reduced-density amorphous InGaZnO4 (ρ = 5.24 g cm⁻³), O atom (bonded to 2 In and 1 Ga; 3.13 Å from the defect) at an O vacancy (charge 0; the missing O was bonded to 1 In, 1 Ga and 1 Zn; nearest metals Ga at 1.4 Å, Zn at 1.8 Å, In at 2.2 Å, Zn at 3.0 Å and In at 3.5 Å) by r2SCAN (remark: not checked against measurements; a learned potential made the glass; with the core hole its sign may differ) => initial-state O 1s binding-energy shift (relative to its element's mean in the defect-free film) -0.14 eV, initial-state O 1s binding-energy shift (relative to the same atom without the defect) -0.01 eV